| compound | space group | case | functional | remark | result |
|---|---|---|---|---|---|
| the reaction SiH3OC(CH3)(CHC(CH3)(O))* → acac* + SiH3* on Mo(111) | - | acac: acetylacetonate | rev-vdW-DF2 | this method missed its lab check; it probably has a faster way to split; only an estimate, as no saddle converged | apparent activation energy relative to the gas-phase reactant -3.68 eV |
| Cu | #225 | Cu-site Co at the (111) ISF | RPBE on r2SCAN geometries | not checked against measurements | segregation energy at the site closest to the fault plane (negative = bound) 0.059 eV; minimum segregation energy among sites near the fault, negative if attractive -0.005 eV |
| hydrogen-covered germanium (001) 2×1 surface | - | reaction H* + H* → H2(g) (recombinative desorption) with one atom from each of two neighbouring top atoms that aren't dimerised (GeH-H and GeH-H), 2.56 nm² cell | transition-state theory on rev-vdW-DF2//r2SCAN+rVV10 | r2SCAN+rVV10 missed its lab check on barriers; a lower path may exist | log10 k (k in s⁻¹) at 300 °C -0.3; log10 k (k in s⁻¹) at 400 °C 2.1; log10 k (k in s⁻¹) at 500 °C 3.8 |
| a-Si3N4 surface bearing 4.3 NH2 groups and 4.3 NH groups per nm² | - | reaction RuO4 → RuO4* (in which the surface's Si-N bond parts) at a full inhibitor layer of acetic acid (bound by AcOH + NH2* → C2H3O2* + NH3; 4.3 per nm²), less one molecule per cell,, 1.16 nm² cell, gas at 10 Pa | transition-state theory on optB88-vdW//r2SCAN+rVV10 | not checked against measurements; an upper limit; from a constrained structure, not a true saddle; its edge-sharing tetrahedra may be unusually reactive; one patch of a glass that a learned potential made; other bonds change too; the final products' energy is unknown; the slab has a lower form; the true top may be higher; with estimated vibrations | log₁₀ of the net reaction rate per surface site (s⁻¹) at 150 °C, side reactions ignored -13.6; log₁₀ of the net reaction rate per surface site (s⁻¹) at 250 °C, side reactions ignored -10.8; log₁₀ of the net reaction rate per surface site (s⁻¹) at 350 °C, side reactions ignored -8.9 |
| a-Ga2O3 | - | O atom (bonded to 4 Ga; 3.62 Å from the defect) at interstitial H (charge -1; as H on metal; nearest metals Ga at 1.6 Å, Ga at 2.8 Å, Ga at 2.9 Å, Ga at 3.0 Å and Ga at 3.2 Å) | DFT (r2SCAN) | not checked against measurements; a learned potential made the glass; usually not the lowest form at this charge; without the cell's charged background, about 0.2 eV higher per unit of positive charge; with the core hole its sign may differ | initial-state ΔBE(O 1s) vs. the O mean in the defect-free film 0.05 eV; initial-state O 1s core-level binding energy shift relative to the same atom in the defect-free structure -0.26 eV |
| gallium nitride GaN | - | P_N–P_N center, charge +2, atom: Ga with 2 N at 1.85 Å, 2 P at 2.26 Å and 1 Ga at 2.71 Å, 2.3 Å from the defect | PBEsol ΔSCF on r2SCAN geometries | such values missed their lab check, which had only other elements | Ga 2p binding energy shift with respect to the pristine bulk 1.24 eV |
| HCO on the mixed hafnium/nitrogen-terminated HfN (100) surface | - | - | r2SCAN+rVV10//rev-vdW-DF2 | the same calculation in rev-vdW-DF2 missed its lab check; the program warned about an electronic state | formation energy referenced to gas-phase CH4, H2O and H2 0.88 eV |
| gaseous Sr(OH) | - | name: hydroxostrontium | binary-encounter-Bethe (BEB) theory on Hartree-Fock orbitals with an ωB97M-V threshold | not checked against measurements | total electron impact ionisation cross-section at 50 eV 7.29 Å²; total electron impact ionisation cross-section at 70 eV 6.86 Å²; total electron impact ionisation cross-section at 100 eV 6.15 Å²; total electron impact ionisation cross-section at 200 eV 4.48 Å²; total electron impact ionisation cross-section at 500 eV 2.50 Å²; total electron impact ionisation cross-section at 1000 eV 1.49 Å² |
| α-quartz SiO2 | P3221 | Pt on Si's site, in its lowest form at each charge | DD-r2SCAN | a doubtful state; depends on the cell's size; not checked against measurements | V_rel (q = -1, EF = VBM) 39.2 Å³; relaxation volume for q = -1, EF at the CBM 18.5 Å³ |
| cleavage of adsorbed CHCHCHC into adsorbed CCHCHC and one H adatom on the Si-terminated (021) face of TiSi2 in the C49 structure (lattice constants ordered a < c < b) | - | - | rev-vdW-DF2 | - | r(C···H) of the scissile bond in the transition structure 1.63 Å; absolute value of the transition-state imaginary frequency, frozen slab 950 cm-1; net QTAIM charge on the adsorbate in the transition state -3.05 e; change in forward activation energy on including zero-point energy -0.16 eV |
| free-standing (001) slab of polar orthorhombic (Pca21) ZrO2 with 6 cation layers | - | polar axis c, with 1 × (NH2⁻ added on the positive face and H⁺ added on the negative face) per 27 Å² cell | r2SCAN on r2SCAN+rVV10 geometries | not checked against measurements | surface energy per unit area (mean of both faces, relative to the crystal and free NH3 at 0 K) 1.41 J m⁻²; E − E_ref (ref.: bulk monoclinic P21/c with isolated NH3 at 0 K) 440.5 meV per cation; parent-crystal ΔE vs. bulk monoclinic (P21/c) 50.0 meV per cation |
| 3C-SiC | #216 | Ni_C, neutral | DFT (r2SCAN) | - | Ni–Si distance to the 2 nearest Si neighbors 2.06 Å; harmonic nickel–silicon stretch constant for the 2 closest silicon atoms 16.8 eV/Å²; Ni–Si distance (3rd to 4th nearest Si atoms) 2.13 Å; spring constant for stretching between nickel and the 3rd to 4th closest silicon atoms 11.4 eV/Å² |
| dissociation of adsorbed SiF3CH3 into adsorbed CH3 and SiF3 on the Si-terminated NiSi2(111) surface | - | - | harmonic transition-state theory on optB88-vdW//rev-vdW-DF2 | the same calculation in rev-vdW-DF2 missed its lab check on barriers | 200 °C forward rate constant, log10(k/s⁻¹) -7.3; 300 °C forward rate constant, log10(k/s⁻¹) -4.0; 400 °C forward rate constant, log10(k/s⁻¹) -1.7; log10 kb (s⁻¹ per site, unit coverages) at 300 °C -7.8; log10 of the reaction probability per gas-surface collision at 300 °C -16.7 |
| hydroxylated α-Al2O3(0001), with 15.3 bridging OH per nm² | - | surface O atom (bonded to H and 2 Al, and to Mg of the adsorbate; donating 2 H bonds to O; 0.1 Å above the adsorbate-free surface's top heavy atom; one of 2 alike) beside intact adsorbed MgCp2, coverage 0.73 per nm² | r2SCAN on r2SCAN+rVV10 geometries | partly dissociated, with a bond stretched by over 18% | ground-state QTAIM charge of O -1.54 e; net Bader charge of the core-ionized oxygen atom, core-hole charge included -0.98 e; range of initial-state O 1s core-level shifts among like atoms (max − min) 0.15 eV |
| reaction Si(CH3)(N(C(CH3)(NCH(CH3)2))(CH(CH3)2))* → iPr-amd* + SiCH3* on Co(0001) | - | iPr-amd: N,N'-diisopropylacetamidinate | harmonic transition-state theory on RPBE//rev-vdW-DF2 | - | 200 °C forward rate constant, log10(k/s⁻¹) 8.1; 300 °C forward rate constant, log10(k/s⁻¹) 8.9; 400 °C forward rate constant, log10(k/s⁻¹) 9.4; log10 kb (s⁻¹ per site, unit coverages) at 300 °C 5.4 |
| gaseous B(iPr)Cl2 | - | name: dichloro(isopropyl)borane | ωB97M-V//ωB97X-D3(BJ) | not checked against measurements | electron affinity E(optimized neutral) − E(optimized anion) 0.05 eV; vertical detachment energy of the anion 1.09 eV |
| Ti-doped polar orthorhombic ZrO2 (Pca2₁) with Ti on 12.5% of cation sites | - | (001) film at -2% biaxial strain, one quasi-random Zr28Ti4O64 cell | r2SCAN+rVV10 | - | average dynamical charge of Ti, Born (transverse) 5.28 e; average dynamical charge of Zr, Born (transverse) 5.42 e; average dynamical charge of O, Born (transverse) -2.70 e |
| gas-phase ion-pair formation e⁻ + cyclohexene → C6H9⁺ (SMILES [CH]1C=CCCC1) + H⁻ + e⁻ | - | - | PBE0-D3(BJ)//ωB97X-D3(BJ) | not checked against measurements | thermodynamic energy threshold E_thr at 0 K 9.75 eV |
| an O vacancy holding two H in amorphous In-Ga-Zn oxide (In:Ga:Zn = 10:1:1) | - | mean over sites | DD-PBE0 | a learned potential made the glass; not checked against measurements; in r2SCAN it would probably ionise first at some sites; a larger cell would probably lower r2SCAN's barrier at most sites | smallest single-jump barrier from two H on metal atoms to one on a metal and one in an OH group in the 0 charge state 1.48 eV |
| zinc oxide ZnO | - | Si_Zn–Cu_Zn center, charge +1 | DFT (r2SCAN) | such values missed their lab check | initial-state ΔEB(O 1s) w.r.t. perfect crystal (one atom at r = 3.4 Å from defect center, higher-valued of 2 site types at this r) 1.29 eV |
| InGaZnO4 (amorphous, low density, 5.53 g/cm³) | - | 24 Ga atoms, defect-free, quenched sample 8 | LAK on r2SCAN geometries | such values missed their lab check; a learned potential made the glass | absolute gallium-71 quadrupolar coupling C_Q averaged over all gallium atoms 16.1 MHz; mean gallium-71 quadrupolar coupling magnitude C_Q for the 20 atoms with 4 oxygen nearest neighbours 15.9 MHz; mean gallium-71 quadrupolar coupling magnitude C_Q for the 4 atoms with 5 oxygen nearest neighbours 17.1 MHz |
| the gas-phase insertion RhCl3 + SiCl2 → Rh(SiCl3)Cl2 | - | - | CCSD(T)//ωB97X-D3(BJ) | the same calculation in ωB97M-V missed its lab check on transition metals' reaction enthalpies; a ground state's spin is unsure | molar reaction enthalpy ΔrH at T = 298 K -319.6 kJ mol⁻¹ |
| the reaction cyclo[C(C(CH2)2)CH(O)CHC(CH2)CHCH]* → cyclo[C(C(CH2)2)CH(O)CHC(CH)CHCH]* + H* on Ru(0001) | - | - | harmonic transition-state theory on rev-vdW-DF2 | this method missed its lab check on barriers | 200 °C forward rate constant, log10(k/s⁻¹) 3.9; 300 °C forward rate constant, log10(k/s⁻¹) 5.5; 400 °C forward rate constant, log10(k/s⁻¹) 6.7; log10 kb (s⁻¹ per site, unit coverages) at 300 °C 7.8 |
| amorphous indium gallium oxide with an atomic In:Ga ratio of 1:1 | - | O atom (of a hydroxyl; neighbours Ga at 1.89 Å (which has 3 O), In at 2.16 Å (7 O); H at 0.980 Å; 0.98 Å from the defect) at an O vacancy holding two H (charge +2; as one H on metal and a hydroxyl; the missing O was bonded to 1 In and 2 Ga; nearest metals Ga at 1.6 Å, In at 2.1 Å, Ga at 2.7 Å, Ga at 3.0 Å and In at 3.2 Å) | LAK on r2SCAN geometries | such values missed their lab check; a learned potential made the glass; the sign means little, as η is near 1 | ¹⁷O QCC (C_Q) -5.52 MHz; quadrupolar asymmetry parameter ηQ 0.98 |